Simulation summary

Compound  Space group  System  Method  Density of states within about 0.4 eV of the Fermi level [states/eV per atom]
W-Co-Pt-Ni compound W6CoPtNi4  Amm2  biaxially strained by -4.5% in the (100) plane  LDA  0.843
Ta3NbW2C3  P3m1  P3m1 order with 12% unlike pairs  HSE06  0.279